DFT results

At the rev-vdW-DF2 level, Si-terminated HfSi(210) (lattice constants b < c < a) with adsorbed CH3CH2C shows a closest C(ads)–Si(surf) contact of 1.88 Å, a closest C(ads)–Hf(surf) contact of 2.14 Å, a closest H(ads)–Hf(surf) contact of 2.30 Å, a longest carbon-carbon bond length in the adsorbate of 1.53 Å and a d_max(C-H) within the adsorbate of 1.15 Å.